Simulation summary

1. a free-standing (111) film of 5 cation layers cut from cubic (Fm-3m) ZrO2, at -1.5% biaxial strain, bare, held to its symmetry: LDA on r²SCAN+rVV10 geometries (remark: not checked against measurements; keeps its phase only while its symmetry is held) specific surface energy (mean of both faces, relative to the equally strained crystal) 1.14 J/m², ΔE vs. unstrained bulk m-phase (P21/c) 400.1 meV per cation, magnitude of the vacuum-level step across the film 0.00 eV